First-principles data

Si(100)-(2×1), with one H on each dimer atom, etch step (*Si)2(*SiH)CF + HF(g) → (*Si)(*SiH)CHF + *SiF (HF breaking the C-Si back bond; C in place of the reacting Si atom), 1.18 nm² cell by transition-state theory on HSE06-D3(BJ)//r²SCAN+rVV10 (remark: r2SCAN+rVV10 missed its lab check on barriers) → log₁₀[r(1 Torr, 25 °C)/s⁻¹] for reaction from the gas phase (r per free site) -21.6, log₁₀[r(1 Torr, 250 °C)/s⁻¹] for reaction from the gas phase (r per free site) -11.0, log₁₀[r(1 Torr, 600 °C)/s⁻¹] for reaction from the gas phase (r per free site) -5.3, decadic logarithm of the barrier-crossing rate constant in s⁻¹ from the adsorbed state at 25 °C -16.8, decadic logarithm of the barrier-crossing rate constant in s⁻¹ from the adsorbed state at 250 °C -4.3, decadic logarithm of the barrier-crossing rate constant in s⁻¹ from the adsorbed state at 600 °C 2.4
low-cristobalite SiO2(101) surface with 4.9 F per 100 Å², etch step (*O)2SiF2 + CH3F(g) → (*O)SiF3 + *OCH3 (CH3F breaking the Si-O back bond; once the site has reacted with 1 HF), 1.63 nm² cell by transition-state theory on HSE06-D3(BJ)//r²SCAN+rVV10 with a ωB97M-V cluster correction (remark: r2SCAN+rVV10 missed its lab check on barriers) → log₁₀[r(1 Torr, 25 °C)/s⁻¹] for reaction from the gas phase (r per free site) -40.6, log₁₀[r(1 Torr, 250 °C)/s⁻¹] for reaction from the gas phase (r per free site) -22.4, log₁₀[r(1 Torr, 600 °C)/s⁻¹] for reaction from the gas phase (r per free site) -12.5, decadic logarithm of the barrier-crossing rate constant in s⁻¹ from the adsorbed state at 25 °C -34.6, decadic logarithm of the barrier-crossing rate constant in s⁻¹ from the adsorbed state at 250 °C -15.1